First-principles data

Q: What does r2SCAN shifted to the HSE06 gap give for Na$_6$FeH$_8$ (Fm-3m)?
A: The direct absorption coefficient at 589 nm is 0.00 per μm and the maximum theoretical PV efficiency for a 0.5-micrometer-thick absorber (direct absorption only) is 2.1 %.

Task: estimate the r2SCAN shifted to the HSE06 gap result for Lu$_2$CdS$_4$ thiospinel.
Answer: direct absorption coefficient at 589 nm 0.00 per μm and maximum theoretical PV efficiency for a 0.5-micrometer-thick absorber (direct absorption only) 11.9 %